Simulation summary

* gaseous MoHF2, name: difluorohydridomolybdenum: binary-encounter-Bethe (BEB) theory on G0W0 levels//ωB97X-D3(BJ) (remark: not checked against measurements) σ$_{ion}$ (total, electron impact, 10 eV) 0.0411 Å², σ$_{ion}$ (total, electron impact, 12 eV) 0.332 Å², σ$_{ion}$ (total, electron impact, 15 eV) 0.989 Å², σ$_{ion}$ (total, electron impact, 20 eV) 2.60 Å², σ$_{ion}$ (total, electron impact, 30 eV) 4.91 Å², σ$_{ion}$ (total, electron impact, 50 eV) 6.94 Å²
* gaseous PH2(SiMe3), name: (trimethylsilyl)phosphine: binary-encounter-Bethe (BEB) theory on G0W0 levels//ωB97X-D3(BJ) (remark: not checked against measurements) σ$_{ion}$ (total, electron impact, 10 eV) 0.152 Å², σ$_{ion}$ (total, electron impact, 12 eV) 0.908 Å², σ$_{ion}$ (total, electron impact, 15 eV) 2.96 Å², σ$_{ion}$ (total, electron impact, 20 eV) 7.45 Å², σ$_{ion}$ (total, electron impact, 30 eV) 13.4 Å², σ$_{ion}$ (total, electron impact, 50 eV) 17.5 Å²